DFT results

With perturbation theory (r2SCAN), we obtain for rhombohedral Th3PN3 [R3m] (temperature: 600, bands: hse06, carriers: holes, doping: 19) an electronic permittivity, as AMSET was given it of 9.3.
With Boltzmann equation in r2SCAN, with Rh's mass set to 27, we obtain for spinel MgRh2O4 [Fd-3m] (temperature: 300, mass of: Rh, mass: 27.0) a mean lattice thermal conductivity at 300 K by the Boltzmann equation in r2SCAN, with one element's mass changed of 55.12 W/(m K), a lattice thermal conductivity in its best direction at 300 K by the Boltzmann equation in r2SCAN, with one element's mass changed of 55.12 W/(m K), a lattice thermal conductivity in its worst direction at 300 K by the Boltzmann equation in r2SCAN, with one element's mass changed of 55.12 W/(m K), a ratio of the best direction's lattice thermal conductivity to the worst's at 300 K by the Boltzmann equation in r2SCAN, with one element's mass changed of 1.00, a mean lattice thermal conductivity with one isotope of each element at 300 K by the Boltzmann equation in r2SCAN, with one element's mass changed of 56.10 W/(m K) and a mean width of the phonons, as a share of their frequency, at 300 K by the Boltzmann equation in r2SCAN, with one element's mass changed of 0.50 %.
Calculations on rock-salt zirconium carbide with DFT-r2SCAN yield a width of the hyperbolic range of photon energy of 0.00 eV, a chroma C* of 5, a lightness L* of 72, a redness a* of 1, a yellowness b* of 5 and a least plasma energy over polarisations of 3.25 eV.
Calculations on MnAl2O4 spinel [Fd-3m] with HSE06, on the structure from r2SCAN+U, of the electrons alone, at long wavelengths yield a birefringence of 0.000 and a refractive index of 1.802. Measurements on MnAl2O4 (Fd-3m) find a refractive index of 1.848 (spinel, at 589 nm).
Calculations on orthorhombic HfCrB4 [Cmmm] with DFT-r2SCAN yield a shear modulus of 224 GPa and a Young's modulus of 521 GPa.
With DFT-r2SCAN, we obtain for Sr2ZnOsO6 double perovskite a volume of 12.3 Å³/atom.
Calculations on TaTe3 [Cmcm] with Eliashberg theory (on r2SCAN's linear response, with PBEsol's spin-orbit correction) yield a Sommerfeld coefficient γ in r2SCAN, with any correction for spin-orbit coupling of 5.97 mJ/(mol K²), a superconducting temperature by anisotropic Eliashberg theory in r2SCAN, with any correction for spin-orbit coupling of 0.7 K, an electron-phonon coupling λ of 0.48, a superconducting temperature by isotropic Eliashberg theory of 0.6 K, a London penetration depth without defects in r2SCAN, with any correction for spin-orbit coupling of 84 nm and a coherence length without defects in r2SCAN, with any correction for spin-orbit coupling of 678 nm.
With DFT-r2SCAN, we obtain for orthorhombic Zr6MnZn5 [Immm] a shear modulus of 49 GPa and a Young's modulus of 129 GPa.
With DFT-HSE06, we obtain for hexagonal Sm3MnAlS7 [P63] (remark: 4f levels left out) a calculated band gap of 2.84 eV.
With DFT-HSE06, we obtain for rhombohedral MgZnTi2O6 [R3] (temperature: 300) a lattice thermal conductivity in its best direction at 300 K by the Boltzmann equation in HSE06 of 6.17 W/(m K), a mean lattice thermal conductivity with one isotope of each element at 300 K by the Boltzmann equation in HSE06 of 5.92 W/(m K), a share of the heat-carrying phonons' scattering that is by four-phonon collisions at 300 K by the Boltzmann equation in HSE06 of 11.3 %, a free path beyond which half of the heat is carried at 300 K by the Boltzmann equation in HSE06 of 40.2 nm, a lattice thermal conductivity along a at 300 K by the Boltzmann equation in HSE06 of 6.17 W/(m K) and a lattice thermal conductivity along b at 300 K by the Boltzmann equation in HSE06 of 6.17 W/(m K).
With r2SCAN+rVV10, we obtain for the (102) surface of SbSeBr [Pnma] a surface energy of 0.25 J/m2.
Calculations on orthorhombic YScO3 (yttrium scandate) [Pnma] (temperature: 300) with Boltzmann equation in PET-MAD, on a structure that the potential relaxed and DFT didn't yield a share of the lattice thermal conductivity that is tunnelling between modes at 300 K by the Boltzmann equation in a learned potential of 12.24 %, a share of the heat-carrying phonons' scattering that is by four-phonon collisions at 300 K by the Boltzmann equation in a learned potential of 6.4 %, a free path beyond which half of the heat is carried at 300 K by the Boltzmann equation in a learned potential of 23.5 nm, a lattice thermal conductivity along a at 300 K by the Boltzmann equation in a learned potential of 3.76 W/(m K), a lattice thermal conductivity along b at 300 K by the Boltzmann equation in a learned potential of 4.73 W/(m K) and a lattice thermal conductivity along c at 300 K by the Boltzmann equation in a learned potential of 5.18 W/(m K). Measurements on YScO3 (cubic sesquioxide, Ia-3) find a thermal conductivity of 4.1 W/(m K) (single crystal, undoped).
Calculations on monoclinic AgGaTeS(20-1) surface [Cc] with r2SCAN+rVV10 yield a surface energy of 0.47 J/m2.
Calculations on NaCl-type cadmium sulfide with DFT-r2SCAN yield an electron-phonon coupling λ with 0.1 electrons per atom in r2SCAN of 0.16, a logarithmic mean energy of the phonons that couple with 0.1 electrons per atom in r2SCAN of 22.4 meV, a superconducting temperature by anisotropic theory with 0.1 electrons per atom in r2SCAN of 0.0 K and a superconducting temperature with 0.1 electrons per atom in r2SCAN of 0.0 K.
Calculations on hexagonal CaYCuAs2 [P63mc] with DFT-r2SCAN yield a density of 5.19 g/cm³, an energy above competing phases of 25 meV/atom, a cohesive energy of 4.44 eV/atom and a states at Fermi level of 0.02 per eV per atom.
Calculations on monoclinic Cu2CdGeSeS3 [Cm] with DFT-HSE06 yield a volume of 20.9 Å³/atom.